{"formula": "B20 cobalt monogermanide", "sg": "P2_13", "xc": "MACE-MPA-0 (machine-learned potential)", "average volume per atom [A^3/atom]": 12}